PET-OMAD-S (machine-learned potential) run on hexagonal Hf3As2S3 (#189), neutral V_S, 24-atom supercell, elemental reference states finished: ΔE_f = 2.34 eV
MS2 run on rhombohedral K4Ta3NbS12 (#160) finished: calculated band gap = 0.72 eV
PBE run on GaAl2N3 (Cmc21), neutral Al-on-Ga antisite, 24-atom cell, from the pure elements finished: ΔE_f = -1.91 eV
LDA run on Ga2AlSb3 (P3m1), (11-20) surface, 4.3 Å film finished: E_surf = 0.57 J/m^2
PBE run on monoclinic CsNaH2O2 (#6), neutral V_O (6-fold site), 48 atoms per supercell finished: calculated widest gap in the density of states around E_F = 2.053 eV, calculated energy gap between occupied and unoccupied states = 2.053 eV
PBEsol run on Mo3InTe3 (P63/m), (0001) surface, 11.4 Å film finished: electron work function = 4.56 eV
PBE run on Co (Fm-3m) finished: net magnetic moment μ = 1.61 μ_B/atom; vs experimental value: saturation moment per atom 1.74 μB (fcc, saturation magnetization)
PBE run on tetragonal PdAu2 (#139), (0 0 1)-oriented surface, film thickness 11.8 Å finished: E_surf = 0.92 J/m^2
GFN1-xTB (tight binding) run on monoclinic In6AlGaN8 (#6) finished: B_0 = 81 GPa
HSE03 run on Pt4S4TeSe3, Ga_Pt (next to 3 S and 3 Se) in a sheet, x_Ga = 8.33% (remark: doubtful: the cells may be in different spin or electronic states, so their differences needn't come from the stated change) finished: E_vac − E_VBM = 6.58 eV
PET-OMAD-S (machine-learned potential) run on AlN, (11-20)-oriented surface, film thickness 7.8 Å finished: E_surf = 2.37 J/m^2
r2SCAN run on gamma′-TaCo3, (1 1 1)-oriented surface, film thickness 10.4 Å finished: density of electronic states g(E) within roughly 0.2 eV on either side of the Fermi level = 1.097 states/eV per atom